First-principles data

- tetragonal CaCuS2Sn [P4/nmm]: r²SCAN E_form -0.90 eV per atom
- CsTl3Cd6Te8 [P-3m1]: r2SCAN+rVV10 net magnetic moment μ 0.00 μB/atom
- trigonal CaH18Ru3Sr5 [P3m1]: r²SCAN shear elastic modulus 36 GPa, Young's modulus (Y) 87 GPa
- NbFeNiAs [Pnma]: r2SCAN+rVV10 maximum local moment m_max 2.59 μB, μ_0M_s 0.00 T, unsigned degree of spin polarisation at E_F 0.00 %, energy advantage of parallel spin alignment over the best alternative arrangement -9 meV per magnetic atom
- tetragonal Co2PdZn2 [P4/nmm]: r²SCAN (remark: the magnetic order is undecided) net magnetic moment μ 0.73 μB/atom
- La2TiAu4O2 [Ccce]: r²SCAN maximum local moment m_max 0.84 μB, μ_0M_s 0.00 T, unsigned degree of spin polarisation at E_F 0.00 %, energy advantage of parallel spin alignment over the best alternative arrangement -35 meV per magnetic atom
- BeTiN2 [P-4m2]: r2SCAN+rVV10 calculated density 3.57 g/cc, cohesive energy of the solid 5.99 eV per atom
- trigonal Ag3Bi3GaSc [P3m1]: r2SCAN+rVV10 calculated density 9.13 g/cc, energy above the lowest-energy combination of other phases 72 meV per atom, cohesive energy of the solid 3.21 eV per atom, DOS at E_F 0.30 per eV per atom
- TiFe4ZnSi2 [P4/mmm], (111) surface: r²SCAN surface energy 2.13 J m⁻²
- BaFe2S4 [Cccm]: the RPA on the spins' coupling (on r2SCAN+U's orbitals) E_AFM − E_FM (RPA) -543 meV per magnetic atom
- Nb4CrC4 [I4/m], (130) surface, no spin: PBEsol surface energy 2.05 J m⁻²
- Heusler Fe2SiTi, non-spin-polarized: r²SCAN volume 11.2 Å^3/atom
- cubic BiO4P (210) surface [P2_13]: r²SCAN surface energy 0.70 J m⁻²
- Sr3ZrSe5 [P21/c]: r²SCAN volume 29.1 Å^3/atom
- B1 ClLi: HSE06 calculated smallest direct band-gap energy E_g,dir 7.90 eV; vs experiment: band gap 9.4 eV (NaCl structure)
- triclinic MoSe5Sn [P1]: r2SCAN+rVV10 volume 24.8 Å^3/atom